DFT results

| compound | space group | system | method | remark | result | experimental value |
|---|---|---|---|---|---|---|
| BaLa<sub>2</sub>SnO<sub>6</sub> | R3 | -3% uniaxial deformation along [0001] | DFT-PBEsol | without LO-TO splitting | maximum zone-center phonon frequency (no LO-TO splitting) 559 cm^-1 | - |
| cubic boron arsenide | - | - | DFT-PBEsol | - | static relative permittivity 10.0 | - |
| Sc<sub>2</sub>HfTe<sub>4</sub> | Cmmm | - | SevenNet-0 (machine-learned potential) | - | lowest zone-center optical phonon frequency (negative if imaginary) -35.75 cm^-1 | - |
| ZrTa2Ga4 | I4/mmm | - | MS2 | - | N(E) within ~0.2 eV of E<sub>F</sub> 0.241 states/eV per atom | - |
| LaCeY<sub>6</sub>Ag<sub>4</sub> | I4/mmm | - | PBEsol+SOC | doubtful: the average over energy may be far from the value at the Fermi level itself, and can even change the other way | N(E) within ~0.4 eV of E<sub>F</sub> 1.453 states/eV per atom | - |
| NiZnTe | P4/nmm | - | HISS | - | calculated band gap E<sub>g</sub> 0.00 eV | - |
| Zn3CoN | P4/mmm | +2% uniaxial strain along [001], other dimensions held | DFT (LDA) | - | net spin moment 0.11 μB/atom | - |
| In<sub>2</sub>SeBrCl<sub>3</sub> | Fmm2 | - | DFT-PBEsol | - | harmonic average of the effective mass of holes over crystal directions 0.351 m_0; Hill-averaged shear modulus G<sub>H</sub> 5.92 GPa; Young's modulus (Voigt–Reuss–Hill average) 15.78 GPa; Γ-point frequency of the computational cell's topmost phonon branch 247.1 cm^-1; formation energy referenced to the I4/mmm phases of In<sub>2</sub>SeCl<sub>4</sub> and In<sub>2</sub>SeBr<sub>4</sub> 2.137 meV atom⁻¹; Poisson's ratio from the Hill-averaged bulk and shear moduli 0.333 | - |
| BaPbTi<sub>2</sub>O<sub>6</sub> | Pmm2 | - | hybrid DFT (HSE06) | - | calculated direct band gap 3.765 eV | - |
| Mg<sub>2</sub>Ti<sub>2</sub>Pd | I4/mmm | - | PET-OMAD-S (machine-learned potential) | - | B<sub>0</sub> 72 GPa | - |
| calcium hexafluoroplumbate | Fm-3m | 4 GPa | DFT (r2SCAN) | - | static relative permittivity 5.6 | - |
| Al<sub>2</sub>AsSb | P3m1 | 1 GPa | PBEsol on HSE06 bands + spin-orbit coupling | - | orientation-averaged electron mobility at 300 K 3019 cm2/V·s; electron mobility in the ab plane at 300 K 3264 cm2/V·s; electron mobility parallel to c at 300 K 2529 cm2/V·s; hole mobility at 300 K averaged over x, y and z 681.6 cm2/V·s; hole mobility perpendicular to the c axis at 300 K 933.0 cm2/V·s; μ<sub>h</sub> along c at 300 K 178.9 cm2/V·s | - |
| LaAuAl | C2/m | - | MS-PBEl | - | N(E) within ~0.2 eV of E<sub>F</sub> 0.603 states/eV per atom | - |
| Mg<sub>2</sub>LaAg<sub>2</sub> | I4/mmm | - | DFT (r2SCAN) | - | phonon-limited basal-plane resistivity at 300 K 17.58 micro-ohm cm; phonon-induced electrical resistivity in the c direction at 300 K 21.68 micro-ohm cm; electron-phonon coupling strength λ 0.446; electron mean free path at 300 K 6.361 nm | - |
| ZnAg | P-3m1 | - | r2SCAN+SOC | - | calculated band gap E<sub>g</sub> 0.00 eV | ZnAg (phase not stated): band gap 0 eV (metallic, no gap) |
| Ti<sub>4</sub>Nb<sub>4</sub>Se<sub>3</sub>S | I4mm | - | r2SCAN+SOC | doubtful: it includes the strain energy of another functional's geometry | formation energy referenced to the P4/nmm phases of TiNbSe and TiNbS 2.335 meV atom⁻¹ | - |
| Cs4BaSr3Bi4 | I-42m | - | DFT-PBEsol | - | lowest zone-center optical phonon frequency (negative if imaginary) 24.97 cm^-1 | - |
| LaZnGe2Si | I4mm | - | DFT-PBEsol | without LO-TO splitting | maximum zone-center phonon frequency (no LO-TO splitting) 324 cm^-1 | - |
| Bi<sub>2</sub>TeO<sub>6</sub> | Ccce | - | r2SCAN+D4 | - | average volume per atom 14.3 Å^3/atom | - |
| Sr<sub>3</sub>Sc<sub>2</sub>O<sub>5</sub>Se | P4/mmm | - | DFT (LDA) | doubtful | harmonic average of the effective mass of holes over crystal directions 0.975 m_0 | - |
| HgCdZn<sub>2</sub>Se<sub>4</sub> | Pmm2 | - | DFT (r2SCAN) | - | calculated direct band gap 0.745 eV | - |
| Ca<sub>2</sub>ThS<sub>4</sub> | Cmmm | - | SevenNet-0 (machine-learned potential) | - | Hill-averaged shear modulus G<sub>H</sub> 21.87 GPa; Young's modulus (Voigt–Reuss–Hill average) 55.22 GPa; Γ-point frequency of the computational cell's topmost phonon branch 288.3 cm^-1; Poisson's ratio from the Hill-averaged bulk and shear moduli 0.263; aggregate compressional wave velocity V<sub>P</sub> 4.232 km s⁻¹; speed of sound (shear waves, polycrystal) 2.402 km s⁻¹ | - |
| Ir<sub>2</sub>ZnGa | P4/mmm | - | LDA (VWN) | doubtful | mean magnitude of the group velocity on the Fermi surface 9.939 10⁵ m/s | - |
| SnPb<sub>3</sub>F<sub>4</sub>Br<sub>4</sub> | Cm | +0.8% uniaxial deformation along [010] | rVV10 | without LO-TO splitting | maximum zone-center phonon frequency (no LO-TO splitting) 326 cm^-1 | - |